Computed values

We ran optB88-vdW on Ga2AlN3 (space group Immm) (-1% uniaxial strain along [001]) and found that its hole effective mass mh* harmonically averaged over directions is 0.575 m0. We ran DFT-PBEsol on low-cristobalite GaPO4 (-0.8% [010] uniaxial strain) and found that its hole effective mass mh* harmonically averaged over directions is 3.633 m0, its E_strained − E_unstrained is 0.117 meV per atom and its longitudinal stress in uniaxial tension (+) or compression (−) is -0.249 GPa. We ran DFT (r2SCAN) on Na2Zn2O3 (space group P4_32_12) (+2% biaxial (100) strain at constant perpendicular cell length) and found that its hole effective mass mh* harmonically averaged over directions is 0.992 m0, its E_strained − E_unstrained is 5.890 meV per atom and its mean in-plane stress (negative in compression) is 3.503 GPa. When Sc2O3 (space group Ia-3) (on the lattice of Y2O3) is calculated with DFT-PBEsol (remark: doubtful), the hole effective mass mh* harmonically averaged over directions is 1.290 m0. We ran PBE+D3(BJ) on CsCNS (space group Pnma) (-1% biaxial strain in the (001) plane) (remark: doubtful) and found that its hole effective mass mh* harmonically averaged over directions is 4.030 m0. We ran GLLB-SC on K2NaGaP2 (space group Ibam) (uniaxial ε_[010] = +3%, ε⊥ = 0) (remark: doubtful) and found that its hole effective mass mh* harmonically averaged over directions is 0.847 m0. We ran WC on SnGeSiN4 (space group Cm) and found that its hole effective mass mh* harmonically averaged over directions is 0.656 m0. When a two-dimensional structure of Al4TeSe2S (uniaxial strain εyy = +1%, y in-plane and ⊥ shortest lattice vector) is calculated with DFT-PBEsol, the hole effective mass mh* harmonically averaged over directions is 0.232 m0, the E_strained − E_unstrained is 0.578 meV per atom and the uniaxial membrane stress (negative in compression) is 0.649 N/m.